First-principles data

[r2SCAN] cubic FeMn6Pd (Pm-3) (remark: not the ground state; doubtful): elastic modulus C11 = 183.0 GPa, elastic modulus C12 = 32.15 GPa, elastic modulus C44 = -26.58 GPa
[RPBE] cubic CoPt (Pm-3m) (remark: doubtful: the cell is unstable against strain in DFT): elastic modulus C11 = 109.1 GPa, elastic modulus C12 = 226.1 GPa, elastic modulus C44 = 112.6 GPa
[PBEsol] cubic AgCd2In (F-43m) (remark: doubtful: the cell is unstable against strain in DFT): elastic modulus C11 = 40.98 GPa, elastic modulus C12 = 71.33 GPa, elastic modulus C44 = -2.86 GPa
[MEAM (force field)] Co4NiAl5 (P4/m): elastic modulus C11 = 267.1 GPa, elastic modulus C12 = 94.26 GPa, elastic modulus C13 = 122.7 GPa, elastic modulus C33 = 233.5 GPa, elastic modulus C44 = 136.8 GPa